Within r2SCAN+rVV10, a free-standing (100) film of 8 cation layers cut from tetragonal (P42/nmc) HfO2 (indexed on a 3.6 × 3.6 × 5.2 Å cell, with 1 HCl taken up on each face per 37 Å² cell) (remark: not checked against measurements) is found to have a mean cation Bader charge in cation layer 1 (counted from the surface, mean of both faces) of 2.61 e, a mean cation Bader charge in cation layer 2 (counted from the surface, mean of both faces) of 2.67 e, a mean cation Bader charge in cation layer 3 (counted from the surface, mean of both faces) of 2.67 e and a mean cation Bader charge in cation layer 4 (counted from the surface, mean of both faces) of 2.67 e.
Within PBEsol on rescaled r2SCAN geometries, the fluorine interstitial in wolfram (Pm-3n) (ground-state site, F–W coordination number 5, fluorine uptake from HF with H2 evolution) (remark: not checked against measurements) is found to have a solution energy (without zero-point energy) of 4.84 eV and a solution energy (with zero-point energy from r2SCAN) of 4.80 eV.